Calculated properties

| Formula | Space group | Method | Tc (anisotropic Eliashberg, r2SCAN) [K] |
|---|---|---|---|
| Ag3Al | R3 | anisotropic Eliashberg theory in r2SCAN | 0.0 |
| Sc5 Se5 Si1 | C2/m | anisotropic Eliashberg theory in r2SCAN | 0.0 |